Simulation summary

* Cu₄Au₅Pd (space group Cmmm, #65): HSE06 volume 15.1 Å³/atom
* lanthanum(III) telluride (space group Fddd, #70): PET-OMat-S (machine-learned potential) volume 42.0 Å³/atom